First-principles data

N₂TaV (Pmm2, No. 25)
functional: RPA@r²SCAN
ΔH_f: -1.2 eV/atom

Ga₂Ge₂Se₅ (R3m, No. 160)
functional: rVV10
ΔH_f: -0.4 eV/atom

Ga₂GeN₄Zn (Pm, No. 6)
functional: DFT-r2SCAN
ΔH_f: -0.4 eV/atom

HgPb2Cl4 (C2/m)
functional: r²SCAN+rVV10+SOC
ΔH_f: -1.0 eV/atom

CsInTe2 (C2)
functional: SOGGA
ΔH_f: -0.6 eV/atom

Al₃Ca₃Ge₂Zn (P-62m, No. 189)
functional: PET-OMat-S (machine-learned potential)
ΔH_f: -0.5 eV/atom

Ag₂GaLuS₄ (I-4, No. 82)
functional: PET-OMat-S (machine-learned potential)
ΔH_f: -0.8 eV/atom

Ba₃Cu₆Mg₂Zn (C2/m, No. 12)
functional: TM
remark: doubtful: it includes the strain energy of another functional's geometry
ΔH_f: 0.0 eV/atom